1. In2NpCl3F3 (space group Amm2, #38): r2SCAN shifted to the HSE06 gap static refractive index n(0) 2.20, optical permittivity ε_opt 4.82, refractive index n (λ = 589 nm) 2.12, zero-frequency electronic birefringence Δn(0) 0.166, 589 nm birefringence 0.401, E_onset (direct absorption, α = 1/μm) 1.20 eV